Crystal	Method	Nb-I distance to the leaving ligand in the reactant [Å]	Total Wiberg-Mayer bond order to the leaving ligand	Relaxed force constant of the bond that breaks [N/m]	Bader charge on the leaving ligand in the reactant [e]	Electronic dissociation energy to unrelaxed fragments [kJ/mol]
the gas-phase reaction NbI2 → NbI + I	PBE0-D3(BJ)	2.644	1.04	162	-0.54	368
the gas-phase reaction NbI4 → NbI3 + I	PBE0-D3(BJ)	2.613	1.15	186	-0.40	326
gas-phase reaction NbI → Nb + I	PBE0-D3(BJ)	2.643	1.12	157	-0.55	330